| crystal | space group | method | calculated band gap [eV] |
|---|---|---|---|
| triclinic ScNbO3 | P1 | DFT-r2SCAN | 1.67 |
| cubic Sr2AlSbO6 | Fm-3m | DFT-HSE06 | 4.23 |
| rhombohedral Ba5Ti4Ge(BO3)10 | R-3c | DFT-HSE06 | 4.36 |
| orthorhombic Fe2Rh | Cmmm | DFT-r2SCAN | 0.00 |
| tetragonal Cs2TlGaO4 | I-4 | DFT-HSE06 | 2.94 |
| tetragonal BaMn2O4 | I4_1/a | DFT-HSE06 | 3.66 |
| triclinic FeCrV2O8 | P1 | r²SCAN+U | 0.79 |
| FeCoPt2 | P4/mmm | DFT-r2SCAN | 0.00 |
| orthorhombic dicalcium aluminate | Ima2 | DFT-HSE06 | 5.31 |
| Th4AuAs3 | I4/mmm | DFT-HSE06 | 0.00 |
| BaW4O12 | Im-3m | DFT-r2SCAN | 0.00 |
| monoclinic TiTaN3 | C2/m | DFT-r2SCAN | 1.54 |